Simulation summary

formula & symmetry & system & functional & remark & result \\
\hline
H2S adsorbed on AlN(10-10), with one NH2 on each top Al and one H on each top N & - & coverage 1.08 per nm², reacted: split into SH (unbound) and H (on N), 1 S-H bond opened & RPBE-D3//r²SCAN+rVV10 & not checked against measurements; other products may be lower & E$_{ads}$ for reactive adsorption from the gas phase (negative if exothermic) -0.65 eV \\
amorphous InGaZnO$_{4}$ cooled from the melt at 270 K/ps & - & Ga atom (neighbours O at 1.78, 1.84, 1.92 and 1.93 Å; nearest metal Ga at 2.73 Å; 2.01 Å from the defect) at an O vacancy (charge +2; the missing O was bonded to 1 Ga and 2 Zn; nearest metals Ga at 2.0 Å, Ga at 3.0 Å, Zn at 3.0 Å, Zn at 3.0 Å and Ga at 3.1 Å) & HSE06 ΔSCF on r²SCAN geometries & not checked against measurements; a learned potential made the glass; includes a lasting rearrangement of the glass; without the cell's charged background, about 0.2 eV higher per unit of positive charge & ΔBE(Ga 2p) relative to the Ga mean in the defect-free film 0.82 eV \\
alpha-quartz SiO$_{2}$ & P3$_{2}$21, no. 154 & oxygen-site vacancy (V$_{\mathrm{O}}$), total magnetic moment 1 μB for q = +1 and 0 μB for q = 0, metastable configuration at q = 0 & r2SCAN meta-GGA & one charge is never the lowest (negative U); such energies were too low in their lab check & vertical optical emission energy, conduction band to defect, charge +1 before capture 1.04 eV; vertical excitation energy from the defect level to the CBM, initial charge state 0 3.99 eV; vertical emission energy for radiative capture of a hole by the defect in charge state 0 2.62 eV; vertical absorption energy for exciting a valence band electron to the defect at charge +1 5.57 eV \\
gaseous PtBr3 & - & name: platinum tribromide & r²SCAN-D4//ωB97X-D3(BJ) & not checked against measurements & first vertical ionization energy 9.26 eV; IP_ad 9.52 eV; vertical electron affinity (VEA) 3.55 eV; adiabatic electron affinity EA_ad 3.70 eV; vertical photodetachment energy of the anion 3.74 eV \\
rutile SnO$_{2}$ & P4$_{2}$/mnm, no. 136 & tin-site aluminum (Al$_{\mathrm{Sn}}$), charge state 0, total spin 1/2, approximate point group C2v & DD-PBE0 on HSE06 geometries & - & total aluminum spin population -0.01 electrons; total oxygen spin population 1.02 electrons; total tin spin population -0.02 electrons \\
H/Ge(110) surface, H-covered everywhere but the reaction site & - & reaction Si3H8(g) → SiH(SiH3)2* + H* (dissociative adsorption) at two bonded surface atoms (bare Ge and bare Ge), 1.36 nm² supercell & r²SCAN+rVV10 & - & ZPE correction to the activation barrier, relative to the adsorbed state -0.03 eV; zero-point vibrational energy (ZPVE) correction to the TS energy, relative to the separated reactants -0.01 eV; change in the pre-reaction adsorption energy on including ZPE 0.02 eV; zero-point correction to ΔE$_{rxn}$, from the separated reactants to the product 0.05 eV \\
a free-standing (112) film of 6 cation layers cut from tetragonal (P42/nmc) Hf0.5Zr0.5O2 & - & indexed on a 3.6 × 3.6 × 5.2 Å cell, Hf and Zr in alternate planes, bare & r²SCAN on r²SCAN+rVV10 geometries & not checked against measurements; the film left that phase as it relaxed, and what it became depends on the search & slab energy in excess of the bulk crystal divided by the total area of both surfaces 1.558 J/m²; energy above the bulk monoclinic (P21/c) polymorph 708.6 meV per cation; absolute difference in E$_{vac}$ between the top and bottom surfaces 0.00 eV \\
gas-phase reaction SiI3OCH(CH2N(CH3)2)(CH3) → SiI3OC(CH2)(CH3) + HN(CH3)2 & - & - & r²SCAN-D4//PBE0-D3(BJ) & not checked against measurements & enthalpy of reaction at 298 K 73.5 kJ mol⁻¹ \\
non-crystalline TiO$_{2}$ with 4.1 surface OH groups per square nanometer & - & reaction [C4H9S]* + MoCl5 → Cl* + [C4H9S]MoCl4 at a full inhibitor layer of butanethiol (bound by BuSH + OH* → C4H9S* + H2O; 2.7 per nm²), 1.46 nm² surface unit cell, gas-phase pressure of 10 Pa & transition-state theory on r²SCAN+rVV10 & not checked against measurements; from a constrained structure, not a true saddle; one patch of a glass that a learned potential made; the products lie above the transition state; with estimated vibrations & Arrhenius activation energy at 400 °C, relative to the adsorbed state 0.20 eV; log10 of the prefactor of the reaction from the adsorbed state in s⁻¹ at 400 °C 13.2; common logarithm of the forward reaction rate coefficient (per second, from the adsorbed state) at 400 °C 11.7; decadic logarithm of the reaction probability per incident molecule at 400 °C 0.0 \\
perovskite-type SrTiO$_{3}$ in which barium replaces 4 of the strontium atoms in 8 formula units & - & one quasi-random cell, (001) film at -1% biaxial strain, space group P42mc, pseudocubic axes a ≤ b, single domain at 0 K and fixed strain & r²SCAN+rVV10 with PBEsol's Born charges and ε∞ & this method missed its lab check; for one orientation of the dopants; the cell is polar, so this may be a frozen ferroelectric's response; omits the quantum motion that keeps real SrTiO3 non-polar & out-of-plane ε$_{r}$ between E = −1 and +1 MV/cm 38.7; out-of-plane induced polarization at 1 MV/cm (stiffer sense) 3.07 μC cm⁻²; stored energy density U (E = 1 MV/cm, out of plane, stiffer polarity) 1.54 J/cm³ \\
an O vacancy near the interface of amorphous Al2O3 on amorphous In3GaZn2O8 & - & 1.3 Å into the amorphous In3GaZn2O8 from interface 1, total charge 0, reaction: the O vacancy + H2 → 2 H on its cations & HISS & one path at one site in one model; an end point may not be fully relaxed; not checked against measurements & forward reaction barrier 0.68 eV; reverse activation energy 1.67 eV; reaction energy, ΔE -0.99 eV \\
the aqueous equilibrium [NbOF(OH)2(H2O)2] ⇌ [NbOF(OH)3(H2O)]⁻ + H⁺ & - & - & PBE0-D3(BJ)/SMD//B3LYP-D4 with 12 explicit outer waters & the same calculation in ωB97M-V/SMD missed its lab check; the method's mean absolute error on like measurements is 2.2 log units & pKa value at 25 °C 6.9 \\
surface reaction Ta(C$_{2}$H$_{5}$)I$_{4}$* + H* → TaI$_{4}$* + C$_{2}$H$_{6}$* on the Al-terminated Al$_{3}$Ta(110) surface & - & - & harmonic transition-state theory on rev-vdW-DF2 & this method missed its lab check on barriers & log10 k$_{fwd}$ (s⁻¹ per site, unit coverages) at 200 °C 4.6; log10 k$_{fwd}$ (s⁻¹ per site, unit coverages) at 300 °C 6.0; log10 k$_{fwd}$ (s⁻¹ per site, unit coverages) at 400 °C 7.1; log10 of the reverse rate coefficient in s⁻¹ per surface site at 300 °C, for unit coverages of the reacting species -9.1 \\
gaseous InCl2(NSi2H6) & - & name: dichloro(disilylamido)indium & CCSD(T)//ωB97X-D3(BJ) & not checked against measurements; the ion is at best metastable & IP_ad 9.28 eV \\
non-crystalline HfO$_{2}$ with 6.7 surface OH groups per square nanometer & - & inhibitor layer of trimethylamine (bound by NMe3 → NMe3*), surface cell area 1.19 nm², 0.8 molecules nm⁻² & r²SCAN+rVV10 & one patch of a glass that a learned potential made; this layer may not form & slab highest occupied molecular orbital (HOMO) energy, E − E$_{vac}$ -5.35 eV; lowest unoccupied level of the slab relative to vacuum -1.02 eV \\
regular Hf-O bonding site near the all-amorphous interface of HfO$_{2}$ on In$_{2}$O$_{3}$ & - & 2.0 Å into the amorphous HfO2 from interface 1, total charge 0, reaction: among the atoms of Hf-O + HF, a step that breaks In-O, In-O, In-O, In-O, In-O, Hf-O, Hf-O, Hf-F, Hf-O, Hf-O and Hf-F and forms In-O, In-O, In-O, In-O, Hf-O, Hf-O, Hf-F, Hf-F, Hf-O and Hf-O & HSE06 hybrid DFT & one path at one site in one model; a more direct path may be much lower; may include a change elsewhere in the stack; not checked against measurements & forward reaction barrier 1.43 eV; reverse activation energy 0.80 eV \\
homolytic cleavage of the Ni–F bond in gaseous NiF & - & - & CCSD(T)//ωB97X-D3(BJ) & not checked against measurements & bond dissociation energy at 0 K 4.48 eV \\
SiHMe3 adsorbed on bare W(110) & - & coverage 0.88 per nm², reacted: split into SiC3H9 (on W) and H (on W), 1 Si-H bond opened & rev-vdW-DF2 & the same calculation in r2SCAN+rVV10 missed its lab check; other products may be lower & E$_{ads}$ for reactive adsorption from the gas phase (negative if exothermic) -1.95 eV \\
amorphous In-Ga oxide (In:Ga = 1:1) & - & Ga atom (with a share of the trapped electrons; neighbours O at 1.88, 1.90 and 1.96 Å; nearest metal Ga at 2.43 Å; 3.1 Å from the defect) at interstitial H (charge -1; as a hydroxyl; nearest metals Ga at 2.4 Å, In at 2.6 Å, Ga at 2.9 Å, Ga at 3.0 Å and Ga at 3.1 Å) & r2SCAN meta-GGA & not checked against measurements; a learned potential made the glass; metals trap two of the electrons, and in HSE06 such forms are almost never as stable as charge +1; includes a lasting rearrangement of the glass; without the cell's charged background, about 0.2 eV higher per unit of positive charge; with the core hole its sign may differ & Ga 1s XPS binding energy shift (initial-state approximation) referenced to the mean of all Ga sites in the defect-free film 0.00 eV; defect-induced initial-state shift in the Ga 1s binding energy of the same atom -0.17 eV \\
α-Al2O3 & R-3c & interstitial H next to interstitial O, charge +1, atom: O with 1 H at 1.05 Å, 4 Al at 1.91 to 2.29 Å and 1 O at 2.39 Å, 1.1 Å from the defect & PBEsol ΔSCF on r²SCAN geometries & such values missed their lab check & O 1s core-level shift (CLS) referenced to the ideal bulk crystal 1.78 eV \\
non-crystalline In-Ga oxide of metal composition In:Ga = 3:1 & - & O atom (bonded to 4 In; 2.92 Å from the defect) (the lower in coupling of 2 such) at an O vacancy holding two H (charge +2; as one H on metal and a hydroxyl; the missing O was bonded to 3 In; nearest metals In at 1.8 Å, In at 2.2 Å, In at 2.3 Å, In at 3.7 Å and In at 3.7 Å) & r2SCAN meta-GGA & such values missed their lab check; a learned potential made the glass & C_Q(¹⁷O) 3.42 MHz; electric-field-gradient (EFG) asymmetry η 0.29 \\
YAl$_{2}$ & Fd$\bar{3}$m, no. 227 & - & r²SCAN + Boltzmann transport & this method missed its lab check & λ$_{mfp}$ at 295 K, from ρλ/ρ$_{e}$-ph 6.20 nm; electronic mean free path at 295 K, weighted by contribution to the current 7.68 nm \\
Si–N bond rupture upon HF attack on the silicon nitride model compound SiF$_{3}$-NH$_{2}$ in aqueous media & - & associative attack at 1 molar etchant, with 3 more water molecules included explicitly & r²SCAN-D4/SMD//B3LYP-D4 & this method missed its lab check; the change with temperature is unreliable; ωB97M-V's Si-N barriers are far below those from measured etch rates & log₁₀(k$_{TST}$/s⁻¹) per bond (80 °C, [etchant] = 1 M) 2.8 \\
single W adatom on uncoated MgO(100) & - & no reaction with the surface & r²SCAN+rVV10 & this method missed its lab check & adatom binding energy E$_{b}$, free-atom reference (positive = bound) 1.38 eV \\